Computed values

With TPSS, we obtain for GeTa3C3Sn [R3m] a computed VBM–CBM gap of 0.00 eV.